Computed values

## one bromine atom incorporated on the aluminum sublattice of RuAl at 4.2 Å below the Al/Ru-terminated (110) face
r²SCAN+rVV10 on rescaled rev-vdW-DF2 geometries results
remark: the same calculation in rev-vdW-DF2 missed its lab check on pure metals; the slab may have a lower magnetic state
energy to replace one aluminum atom with bromine, referred to gaseous HBr less half a molecule of H2 and to solid aluminum: 4.72 eV

## Zr-site Ir in amorphous Zr41Si11N48, site-averaged
PBEsol on r²SCAN geometries results
remark: not checked against measurements; a learned potential made the glass
E_f of the substitutional defect relative to bulk Ir and bulk Zr: 4.13 eV

## Sb_Pd in the outermost atomic layer of Pd(100)
RPBE on rescaled rev-vdW-DF2 geometries results
remark: the same calculation in rev-vdW-DF2 missed its lab check on pure metals
substitutional incorporation energy (Sb source: gaseous SbH3 minus 3/2 H2, Pd sink: crystalline Pd): -3.36 eV
energy change on moving the impurity to this site from an equivalent site 3.9 Å below the surface: -0.42 eV

## Sb substituting for one Ru atom at a depth of 4.2 Å in Ru/Si-terminated RuSi(110) (CsCl structure)
BEEF-vdW on rescaled rev-vdW-DF2 geometries results
remark: the same calculation in rev-vdW-DF2 missed its lab check on pure metals
substitutional incorporation energy (Sb source: gaseous SbH3 minus 3/2 H2, Ru sink: crystalline Ru): 4.19 eV

## one In atom filling a monovacancy 5.4 Å beneath the Cu(100) surface
BEEF-vdW on rescaled rev-vdW-DF2 geometries results
remark: the same calculation in rev-vdW-DF2 missed its lab check on pure metals
substitutional incorporation energy (In source: gaseous InH3 minus 3/2 H2, Cu sink: crystalline Cu): -1.69 eV

## Ga in place of one Ta atom 3.3 Å below the Si-terminated TaSi2(10-12) surface
BEEF-vdW on rescaled rev-vdW-DF2 geometries results
remark: the same calculation in rev-vdW-DF2 missed its lab check on pure metals
substitutional incorporation energy (Ga source: gaseous GaH3 minus 3/2 H2, Ta sink: crystalline Ta): 2.18 eV
energy change on moving the impurity to this site from an equivalent site 4.2 Å below the surface: -0.50 eV

## Sc-terminated ScSi(010) slab with Br substituted at one Sc site 4.8 Å below the surface, axes c < a < b, Br relaxes off the site
r²SCAN+rVV10 on rescaled rev-vdW-DF2 geometries results
remark: the same calculation in rev-vdW-DF2 missed its lab check on pure metals; run without spin, though it may be magnetic; metastable, as a structure with a displaced host atom lies lower
energy to replace one scandium atom with bromine, referred to gaseous HBr less half a molecule of H2 and to solid scandium: 3.89 eV

## Mo_Cu in CuAl2(001) (θ phase, Al-terminated, site depth 3.5 Å)
rev-vdW-DF2 results
remark: this method missed its lab check on pure metals
E_sub (Mo replacing Cu, solid Mo and Cu as references): 1.43 eV

## Co/Si-terminated CoSi(100) with one Si atom 4.4 Å below the surface replaced by Ti
r²SCAN+rVV10 on rescaled rev-vdW-DF2 geometries results
remark: the same calculation in rev-vdW-DF2 missed its lab check on pure metals; the slab may have a lower magnetic state; the clean slab may be magnetic
E_sub (Ti replacing Si, solid Ti and Si as references): 0.26 eV

## substitutional As at the Mo site 4.1 Å below the Si-terminated Mo3Si(110) surface
RPBE on rescaled rev-vdW-DF2 geometries results
remark: the same calculation in rev-vdW-DF2 missed its lab check on pure metals
substitutional incorporation energy (As source: gaseous AsH3 minus 3/2 H2, Mo sink: crystalline Mo): 1.42 eV

## W-site Cu in amorphous W2C, site-averaged
r2SCAN results
remark: not checked against measurements; a learned potential made the glass
E_f of the substitutional defect relative to bulk Cu and bulk W: 0.58 eV

## substitutional Cl at the Pt site 4.0 Å below the Si-terminated PtSi(011) surface, lattice constants ordered b < a < c, chlorine displaced from the site upon relaxation
BEEF-vdW on rescaled rev-vdW-DF2 geometries results
remark: the same calculation in rev-vdW-DF2 missed its lab check on pure metals; metastable, as a structure with a displaced host atom lies lower
energy to replace one platinum atom with chlorine, referred to gaseous HCl less half a molecule of H2 and to solid platinum: 4.59 eV